RuMn4V5 in P4/mmm by r2SCAN -> bulk modulus 106 GPa
NbTiSbO6 in Cc by r2SCAN -> bulk modulus 111 GPa
Au7Rh in Fm-3m by r2SCAN -> bulk modulus 163 GPa
SnAlV4 in Cmmm by r2SCAN -> bulk modulus 111 GPa
Y3Cu2 in Cmmm by r²SCAN+rVV10 -> bulk modulus 60 GPa
Y3AuO in Cmcm by r²SCAN+rVV10 -> bulk modulus 93 GPa
InAsSe in Pm by r²SCAN+rVV10 -> bulk modulus 23 GPa
Au4CaGe2 in C2/m by r2SCAN -> bulk modulus 87 GPa